{"compound": "amorphous InGaZnO4 of low density (5.24 g/cm³)", "system": "O atom (bonded to 3 In and 1 Zn; 3.33 Å from the defect) at an O vacancy (charge 0; the missing O was bonded to 2 In and 1 Ga; nearest metals In at 2.4 Å, In at 2.5 Å, Ga at 3.1 Å, Ga at 3.4 Å and In at 3.5 Å)", "method": "r²SCAN", "remark": "such values missed their lab check; a learned potential made the glass", "electric quadrupole coupling constant C_Q of the O-17 nucleus [MHz]": 2.90, "asymmetry parameter η of the electric field gradient tensor": 0.83}